{"compound": "Y3Pt2NiGa3", "space_group": "P-62m", "method": "r2SCAN", "crystallographic density D_x [g/cm³]": 8.996, "average nearest-neighbor distance [angstrom]": 2.723, "cell length a [angstrom]": 7.224, "unit cell dimension c [angstrom]": 3.777, "average Y-site bond length (13 nearest neighbors) [angstrom]": 3.167}
{"compound": "CdHfO3", "space_group": "R-3", "system": "on the lattice of CaHfO3", "method": "r2SCAN", "lowest zone-center optical phonon frequency (negative if imaginary) [cm^-1]": 99.02, "mean high-frequency relative permittivity": 4.298, "long-wavelength index of refraction (isotropic average)": 2.073, "optical anisotropy Δn (n_e − n_o)": -0.067}
{"compound": "LaRh2Zn3", "space_group": "P6/mmm", "method": "PBEsol", "V/N [A^3/atom]": 17.0}
{"compound": "LiZnSBr", "space_group": "P3m1", "method": "PBEsol", "conduction-band effective mass [m_e]": 0.21}
{"compound": "AgAuSe2", "space_group": "C2/m", "method": "PBEsol", "V/N [A^3/atom]": 21.8}
{"compound": "CrIrSe", "space_group": "Cmcm", "method": "rVV10", "ΔE_f [eV per atom]": -0.25}
{"compound": "LaCuPdIn", "space_group": "R3m", "method": "PBEsol", "lowest zone-center optical phonon frequency (negative if imaginary) [cm^-1]": 61.84}
{"compound": "Pd3AlGa2O6", "space_group": "C2/m", "method": "HSE06", "ΔE_f [eV per atom]": -1.62}
{"compound": "Ni8AgAu", "space_group": "P2/m", "method": "LDA", "average DOS within approximately ±0.2 eV of the Fermi level [states/eV per atom]": 1.628, "spin polarization near the Fermi level [%]": -75.66, "maximum local spin moment [μB]": 0.629}
{"compound": "CsNO3", "space_group": "R3m", "method": "HSE06", "conduction-band effective mass [m_e]": 2.13}
{"compound": "CuNi2Co3", "space_group": "P4/mmm", "method": "r2SCAN", "lowest zone-center optical phonon frequency (negative if imaginary) [cm^-1]": 102.0}
{"compound": "MgZnS2", "space_group": "I-42d", "system": "+1% uniaxial strain along [110]", "method": "HISS", "calculated energy band gap [eV]": 4.47}
{"compound": "zinc-blende ZnSe", "space_group": "F-43m", "system": "+0.5% uniaxial strain along [110]", "method": "HSE12s", "calculated energy band gap [eV]": 2.60, "experimental value": "unstrained ZnSe (zincblende, F-43m): band gap = 2.67 eV"}
{"compound": "BeCd2Zn2Te5", "space_group": "Imm2", "method": "r2SCAN", "remark": "without LO-TO splitting", "highest-frequency Γ mode without LO–TO splitting [cm^-1]": 435}
{"compound": "InGa3Te2S2", "space_group": "P3m1", "system": "at 1.5 GPa", "method": "r²SCAN+D3(BJ)", "calculated energy band gap [eV]": 0.31}
{"compound": "Ga6P5Sb", "space_group": "P3m1", "method": "revM11", "calculated energy band gap [eV]": 4.69}
{"compound": "ZnAlGaSe3Te", "space_group": "P1", "method": "LDA", "calculated lowest direct bandgap [eV]": 1.466}
{"compound": "AgHS", "space_group": "Aem2", "system": "-1.5% biaxial strain in the (100) plane", "method": "HSE06+D3", "V/N [A^3/atom]": 19.0}
{"compound": "MoTaSnSe6", "space_group": "P3m1", "method": "rVV10", "lowest zone-center optical phonon frequency (negative if imaginary) [cm^-1]": 20.16}
{"compound": "Mg3GeTe4", "space_group": "I-42m", "method": "SevenNet-0 (machine-learned potential)", "remark": "without LO-TO splitting", "highest-frequency Γ mode without LO–TO splitting [cm^-1]": 258}
{"compound": "8H-SiC", "system": "+3% uniaxial strain along [1-100]", "method": "HSE06", "calculated lowest direct bandgap [eV]": 3.758, "experimental value": "unstrained SiC (cubic, F-43m): smallest direct gap = 6.0 eV (300 K)"}
{"compound": "AgAlGeS4", "space_group": "I-4", "method": "WC", "ΔE_f [eV per atom]": -0.61}
{"compound": "Hg2SnSiP4", "space_group": "I-4", "method": "PET-OMat-S (machine-learned potential)", "second-order elastic constant C44 [GPa]": 43.77, "polycrystalline Poisson's ratio ν (Hill average)": 0.284, "isotropic aggregate V_P [km s⁻¹]": 4.226, "transverse sound velocity v_t of the polycrystalline aggregate [km s⁻¹]": 2.322, "Debye temperature Θ_D from the average sound velocity [K]": 267.2}
{"compound": "CdZn3SnO6", "space_group": "R3m", "method": "r²SCAN+D3(BJ)", "conduction-band effective mass [m_e]": 0.12}